Within DFT-r2SCAN, Ga at the coincidence interface of Ru(0001) with O-terminated α-quartz SiO2(0001) (most stable interstitial site, one solute atom per 0.82 nm², matched at 13:4 surface cells, rotated by 13.9°, SiO2 strained by -0.9% and -0.9%) (remark: not checked against measurements; an idealized interface, with no sites tried inside the SiO2) is found to have a segregation energy from a substitutional site in bulk Ru (negative if bound) of -1.14 eV. Within RPBE, Cr at the coincidence interface of Ru(0001) with β-Si3N4(0001) (one solute atom per 1.58 nm², matched at 25:3 surface cells, rotated by 30°, Si3N4 strained by 2.6% and 2.6%) (remark: not checked against measurements; an idealized interface, with no sites tried inside the Si3N4) is found to have a segregation energy from a substitutional site in bulk Ru (negative if bound) (most stable site) of -0.34 eV. aluminum segregated at the Ru(0001)∥N-terminated WC-type TaN(0001) coincidence interface (substituting on the most open Ru site, one solute atom per 1.01 nm², matched at 16:13 surface cells, rotated by 13.9°, TaN strained by 2.2% and 2.2%) was studied in DFT-r2SCAN (remark: not checked against measurements; an idealized interface, with no sites tried inside the TaN), where its segregation energy from a substitutional site in bulk Ru (negative if bound) equals -0.28 eV. Ag at the (20-21)[1-210] symmetric tilt grain boundary of hcp Ru (substituting on the most open Ru site, one solute atom per 0.72 nm²) was studied in DFT-r2SCAN (remark: this method missed its lab check), where its segregation energy from a substitutional site in bulk Ru (negative if bound) equals -1.02 eV.